[r2SCAN+rVV10] substrate-free ZrO2 film 6 cation layers thick, cut parallel to the (010) plane of the antipolar Pbca crystal, Miller indices based on a 10.1 × 5.3 × 5.1 Å unit cell, relaxed in-plane lattice constants, areas taken before relaxation, unpassivated (remark: not checked against measurements): lower principal in-plane strain from the bulk's lattice (positive if tensile) = 0.42 %, higher principal in-plane strain from the bulk's lattice (positive if tensile) = 1.53 %, energy gained by relaxing the in-plane lattice = 10.2 meV per cation
[r2SCAN+rVV10] a free-standing (01-12) film of 8 cation layers cut from α (corundum, R-3c) Al2O3, indexed on a 4.8 × 4.8 × 13.0 Å cell, in-plane lattice relaxed, with areas as cut, bare (remark: not checked against measurements): lower principal in-plane strain from the bulk's lattice (positive if tensile) = -0.53 %, higher principal in-plane strain from the bulk's lattice (positive if tensile) = 0.08 %, energy gained by relaxing the in-plane lattice = 0.8 meV per cation
[r2SCAN+rVV10] isolated slab of 6 cation layers cleaved from bulk rutile SnO2 (P42/mnm) along the (101) plane, clean slab with optimized in-plane lattice vectors, areas as cleaved (remark: not checked against measurements): lower principal in-plane strain from the bulk's lattice (positive if tensile) = -1.63 %, higher principal in-plane strain from the bulk's lattice (positive if tensile) = -0.86 %, energy gained by relaxing the in-plane lattice = 10.3 meV per cation
[r2SCAN+rVV10] free-standing HfO2 slab (parent phase: polar orthorhombic Pca21, orientation: (111), cation layers: 3), polar axis ∥ c, uncapped, with in-plane lattice relaxation, areas quoted as cut (remark: not checked against measurements): lower principal in-plane strain from the bulk's lattice (positive if tensile) = -2.39 %, higher principal in-plane strain from the bulk's lattice (positive if tensile) = -2.03 %
[r2SCAN+rVV10] free-standing Hf0.5Zr0.5O2 slab (parent phase: polar orthorhombic Pca21, orientation: (011), cation layers: 8), polar c axis, alternating Hf and Zr planes, relaxed in-plane lattice parameters, as-cut areas used, clean surfaces labeled by the as-cut polarization (remark: not checked against measurements; the film left that phase as it relaxed, and what it became depends on the search): lower principal in-plane strain from the bulk's lattice (positive if tensile) = -5.31 %, higher principal in-plane strain from the bulk's lattice (positive if tensile) = 2.78 %, energy gained by relaxing the in-plane lattice = 97.5 meV per cation
[r2SCAN+rVV10] a free-standing (001) film of 6 cation layers cut from β (C2/m) Ga2O3, indexed on a 12.2 × 3.0 × 5.8 Å cell, in-plane lattice relaxed, with areas as cut, bare (remark: not checked against measurements): lower principal in-plane strain from the bulk's lattice (positive if tensile) = -1.59 %, higher principal in-plane strain from the bulk's lattice (positive if tensile) = 0.22 %, energy gained by relaxing the in-plane lattice = 4.3 meV per cation